DFT results

DFT-HSE06 run on ordered zinc blende SiGe, Mn interstitial migration, +1 charge state, unpaired electrons: 4 finished: migration barrier (in all three dimensions) = 0.55 eV
RPA+ on r²SCAN's orbitals run on WS2, H migration by the interstitial mechanism, bulk 2H, charge +1 (remark: this method missed its lab check) finished: migration barrier (within the (0 0 1) plane) = 0.36 eV
r²SCAN+rVV10 on a learned potential's paths run on Sr3As4 in Fdd2, Sr migration by the vacancy mechanism, path: the easiest finished: migration barrier = 1.06 eV
DFT-r2SCAN run on diamond-cubic silicon, Co interstitial migration, neutral, unpaired electrons: 1 finished: migration barrier (in all three dimensions) = 0.25 eV
DFT-HSE06 run on orthorhombic disilicon dinitride oxide, Ta interstitial migration, +2 charge state, unpaired electrons: 3 finished: migration barrier (along [0 0 1]) = 1.00 eV
DFT-r2SCAN run on SiC in F-43m, Cl migration by the interstitial mechanism, 3C, charge +1 finished: migration barrier (in all three dimensions) = 1.62 eV
DFT-HSE06 run on ordered ferroelectric HZO, Ti interstitial migration, +2 charge state, unpaired electrons: 2 (remark: r2SCAN's barrier changed by +0.37 eV from the smaller supercell to the larger, so it may not be converged in the cell's size; If the spin changes on the way, to 0 unpaired electrons, the barrier in r2SCAN could be as low as 2.49 eV; If the spin changes on the way, to 0 unpaired electrons, the barrier in HSE06 could be as low as 2.69 eV) finished: migration barrier (along [1 0 0]) = 2.90 eV
DFT-HSE06 run on rutile stannic oxide, diffusion of O-site F via O vacancies, +3 charge state (remark: The guest and the vacancy have formal charges of one sign, so they may repel, and be kept together only by the definition; this method missed its lab check) finished: migration barrier (in all three dimensions) = 1.50 eV
RPA+ on r²SCAN's orbitals run on monoclinic zirconium dioxide, N interstitial migration, +3 charge state (remark: this method missed its lab check) finished: migration barrier (within the (1 0 0) plane) = 1.80 eV
DFT-HSE06 run on corundum aluminum oxide, S interstitial migration, -2 charge state finished: migration barrier (in all three dimensions) = 2.34 eV
RPA+ on r²SCAN's orbitals run on ZnO, Sn migration by the interstitial mechanism, wurtzite, charge +4 (remark: r2SCAN's barrier changed by +0.32 eV from the smaller supercell to the larger, so it may not be converged in the cell's size; In r2SCAN another form that isn't compact lies up to 0.3 eV below the one that the barrier counts from; this method missed its lab check) finished: migration barrier (within the (0 0 1) plane) = 1.83 eV
DFT-r2SCAN run on polar orthorhombic hafnia, Ru interstitial migration, +2 charge state (remark: this method missed its lab check) finished: migration barrier (along [0 0 1]) = 3.60 eV
DFT-HSE06 run on InGaZnO4 in P2/m, V migration by the interstitial mechanism, ordered crystalline, charge +4, unpaired electrons: 1 (remark: In r2SCAN a form with the displaced host atom further from the guest, or the host further rearranged, lies up to 0.4 eV below the lowest compact form) finished: migration barrier (along [0 1 0]) = 1.15 eV
CCSD(T) embedded in RPA+ run on zinc blende aluminum arsenide, diffusion of As-site S via As vacancies, -2 charge state (remark: The program warned of gap_may_close; this method missed its lab check) finished: migration barrier (in all three dimensions) = 2.82 eV
DFT-r2SCAN run on zinc blende ZnTe, Mn interstitial migration, +1 charge state, unpaired electrons: 4 finished: migration barrier (in all three dimensions) = 0.41 eV
DFT-HSE06 run on zinc blende boron nitride, Br interstitial migration, -1 charge state finished: migration barrier (in all three dimensions) = 4.22 eV
DFT-HSE06 run on Sc2O3 in Ia-3, Be migration by the interstitial mechanism, bixbyite, charge +2 finished: migration barrier (in all three dimensions) = 1.78 eV
DFT-r2SCAN run on diamond-cubic germanium, Zn interstitial migration, +2 charge state finished: migration barrier (in all three dimensions) = 0.18 eV
r²SCAN on a learned potential's paths run on aluminum diboride in P6/mmm, #191, B interstitial migration, path: the easiest finished: migration barrier = 0.61 eV
DFT-r2SCAN run on wurtzite gallium(III) nitride, diffusion of Ga-site Mg via Ga vacancies, -4 charge state (remark: The guest and the vacancy have formal charges of one sign, so they may repel, and be kept together only by the definition) finished: migration barrier (within the (0 0 1) plane) = 2.22 eV, top of the highest hop in which the guest moves = 1.86 eV, upper bound on the migration barrier (in all three dimensions) = 2.49 eV
DFT-r2SCAN run on GaP in F-43m, O migration by the interstitial mechanism, zinc-blende, charge 0 finished: migration barrier (in all three dimensions) = 2.33 eV
RPA+ on HSE06's orbitals run on Ga2O3, Cl migration by the vacancy mechanism, β-phase, on O's site, paired with a vacancy of O, charge +1 (remark: The program warned of gap_may_close; this method missed its lab check) finished: migration barrier (along [0 1 0]) = 4.02 eV
DFT-r2SCAN run on zinc blende gallium(III) arsenide, diffusion of Ga-site Ti via Ga vacancies, -2 charge state finished: migration barrier (in all three dimensions) = 1.85 eV, top of the highest hop in which the guest moves = 0.77 eV
HSE06 on a learned potential's paths run on holmium monosilicate in P21/c, #14, V_Ho migration, ion charge: 3, path: the easiest finished: migration barrier = 2.37 eV